Simulation summary

Ge4BiSb3S4Te6 (space group Cm) by rev-vdW-DF2 → cell volume per atom 28 Å^3/atom
Cs2Rb2Na8AsP3 (space group Fmm2) by SevenNet-0 (machine-learned potential) (remark: doubtful: it relaxed to a cell whose proportions differ from the given one's by over 8%) → speed of sound (shear waves, polycrystal) 1.882 km/s, Debye temperature derived from elastic moduli 194.4 K